{"compound": "wurtzite GaN", "space_group": "P63mc", "system": "Fe on Ga's site next to interstitial Be, charge +2, spin 5/2, about Cs symmetry, nucleus: Ga with 4 N at 1.94 to 1.96 Å, 3.22 Å from the atom with the most spin, mean of 2 alike", "method": "HSE06 hybrid DFT", "remark": "the isotropic part lacks core polarization", "smallest-magnitude principal value of the ⁶⁹Ga hyperfine tensor [MHz]": 3.63, "middle principal value of A(⁶⁹Ga) by magnitude [MHz]": 4.33, "⁶⁹Ga A-tensor eigenvalue of largest magnitude [MHz]": 7.10}
{"compound": "GaAs", "system": "complex formed by beryllium on the gallium site and antisite arsenic on the gallium sublattice, charge 0, spin 1/2, about Cs symmetry, nucleus: Ga with 4 As at 2.45 to 2.46 Å, 6.13 Å from the atom with the most spin", "method": "HSE06 hybrid DFT", "remark": "the isotropic part lacks core polarization", "smallest-magnitude principal value of the ⁶⁹Ga hyperfine tensor [MHz]": 41.0, "middle principal value of A(⁶⁹Ga) by magnitude [MHz]": 41.3, "⁶⁹Ga A-tensor eigenvalue of largest magnitude [MHz]": 45.6}